{"formula": "Cr + Co system (two neutral atoms in free space)", "case": "zero of energy at infinitely separated atoms, lowest electronic state obtained", "xc": "scalar-relativistic MP2", "remark": "not checked against measurements", "two-body interaction energy at 0.25 Å separation [eV]": 7144.8, "two-body interaction energy at 0.3 Å separation [eV]": 4582.0, "two-body interaction energy at 0.35 Å separation [eV]": 3104.0, "two-body interaction energy at 0.4 Å separation [eV]": 2199.8, "two-body interaction energy at 0.45 Å separation [eV]": 1571.0, "two-body interaction energy at 0.5 Å separation [eV]": 1092.3}
{"formula": "P + La system (two neutral atoms in free space)", "case": "zero of energy at infinitely separated atoms, lowest electronic state obtained", "xc": "scalar-relativistic LDA", "remark": "not checked against measurements", "two-body interaction energy at 1.2 Å separation [eV]": 67.54, "two-body interaction energy at 1.3 Å separation [eV]": 43.84, "two-body interaction energy at 1.4 Å separation [eV]": 27.36, "two-body interaction energy at 1.5 Å separation [eV]": 16.11, "two-body interaction energy at 1.6 Å separation [eV]": 8.610, "two-body interaction energy at 1.8 Å separation [eV]": 0.174}
{"formula": "Be + Rb system (two neutral atoms in free space)", "case": "zero of energy at infinitely separated atoms, lowest electronic state obtained", "xc": "scalar-relativistic ωB97M-V", "remark": "not checked against measurements", "two-body interaction energy at 0.35 Å separation [eV]": 934.4, "two-body interaction energy at 0.4 Å separation [eV]": 676.1, "two-body interaction energy at 0.45 Å separation [eV]": 495.6, "two-body interaction energy at 0.5 Å separation [eV]": 370.3, "two-body interaction energy at 0.6 Å separation [eV]": 220.3, "two-body interaction energy at 0.7 Å separation [eV]": 141.5}
{"formula": "Pd + Ta system (two neutral atoms in free space)", "case": "zero of energy at infinitely separated atoms, lowest electronic state obtained", "xc": "scalar-relativistic PBE0", "remark": "not checked against measurements", "two-body interaction energy at 0.9 Å separation [eV]": 383.4, "two-body interaction energy at 1 Å separation [eV]": 230.1}